Within r2SCAN+rVV10, a surface O atom (bonded to 4 Zn; 0.2 Å below the adsorbate-free surface's top heavy atom) beside reacted SiH2I2 (split into H2ISi (on O and Zn) and I (on Zn)) on bare wurtzite ZnO(10-10) surface (coverage 0.75 per nm²) (remark: other products may be lower) is found to have a min. O-Zn bond distance of 1.91 Å and a max. O-Zn bond distance of 2.10 Å.